Calculated properties

Nb8K5Rb3N16 (space group P-1), Zr on the Nb site (ZrNb) by the study of a defect (r2SCAN, against HSE06's band edges, with one trapped carrier's self-interaction removed) -> peak position of the acceptor luminescence band 2.53 eV
Nb4TlRb3N8 (space group P2_12_12_1), Zr on the Nb site (ZrNb) by the study of a defect (r2SCAN, against HSE06's band edges, with one trapped carrier's self-interaction removed) -> peak position of the acceptor luminescence band 2.01 eV
rhodium orthovanadate (space group Cmcm), Si on the vanadium site (Si(V)) by the study of a defect (r2SCAN, against HSE06's band edges, with one trapped carrier's self-interaction removed) -> peak position of the acceptor luminescence band 1.49 eV, classical capture barrier height in the configuration coordinate diagram 3.39 eV